Within r2SCAN, platinum on the copper site (PtCu) (next to 7 Cu, 4 Ga and 1 Ge) in Cu$_{4}$GaGe [Imma] (x_Pt = 12.5%) (remark: doubtful: the cells may differ in a second way, such as a distortion that only some of them made, so their differences needn't come from the stated change) is found to have a D(E) averaged from about 0.4 eV below to about 0.4 eV above E$_{F}$ of 0.241 states/eV per atom.
Antimony on the tellurium site (SbTe) (site 3 of 4) in Cd$_{5}$ZnTe$_{6}$ [R3] (on 1 of 12 sublattice sites) was studied in B3LYP (remark: doubtful: the k-mesh, or the interpolation on it, may be too coarse), where its calculated largest energy gap near the Fermi level equals 1.053 eV.
Within SevenNet-0 (machine-learned potential), a neutral gallium vacancy (VGa) (6-fold site) in Pt$_{6}$Ga$_{8}$Si [R$\bar{3}$] (30-atom host supercell, chemical potentials taken from the elemental phases) (remark: doubtful: it relaxed to a cell whose proportions differ from the given one's by over 8%) is found to have a formation enthalpy of 1.19 eV.
Within PBEsol, Y$_{3}$CuAl$_{5}$ [P$\bar{6}$2m] is found to have a lowest optical phonon frequency at Γ (imaginary shown as negative) of 121.4 1/cm.
Within HISS, Ti$_{4}$CoGe$_{3}$ (101) [I4/mcm] (8.8 Å slab) is found to have a D(E) averaged from about 0.2 eV below to about 0.2 eV above E$_{F}$ of 0.453 states/eV per atom.
Within PBEsol, InTeS [Cmcm] is found to have a D(E) averaged from about 0.2 eV below to about 0.2 eV above E$_{F}$ of 0.158 states/eV per atom.
Within r2SCAN, ZrNi$_{3}$Ge$_{2}$ (10$\bar{1}$0) [P6$_{3}$/mmc] (6.8 Å slab) is found to have a workfunction of 4.64 eV.
Ga$_{4}$BAs$_{3}$Sb$_{2}$ [R3m] was studied in PBEsol, where its shear modulus (VRH average) equals 40.74 GPa, its VRH Young's modulus equals 102.0 GPa, its elastic constant C$_{11}$ equals 124.0 GPa, its elastic constant C$_{12}$ equals 43.05 GPa, its elastic constant C$_{13}$ equals 34.95 GPa and its elastic constant C$_{33}$ equals 143.7 GPa.
A neutral germanium vacancy (VGe) in cristobalite-type GeO$_{2}$ [P4$_{1}$2$_{1}$2] (periodic cell with 24 atoms) was studied in HSE06, where its mean radial shift ⟨Δr⟩ of the defect's first neighbours (negative if inward) equals -0.387 Å and its largest host-atom relaxation distance equals 0.704 Å.
Within MS-B86bl, gold on the copper site (AuCu) in UCu$_{2}$As$_{2}$ [P$\bar{3}$m1] (on 1 of 12 sublattice sites) is found to have a D(E) averaged from about 0.4 eV below to about 0.4 eV above E$_{F}$ of 0.727 states/eV per atom, a spin polarization near the Fermi level of 89.49 %, a total magnetization of the cell of 12 Bohr magnetons and a highest spin magnetic moment among all atomic sites of 2.030 Bohr magnetons.
InGa$_{2}$Al$_{2}$P$_{5}$ (100) [I$\bar{4}$m2] (7.8 Å slab) was studied in LDA (remark: doubtful: it includes the strain energy of another functional's geometry), where its surface formation energy equals 0.97 J/m².
Within rVV10, Heusler ScPd$_{2}$In (110) (4.6 Å slab) is found to have a surface formation energy of 1.24 J/m².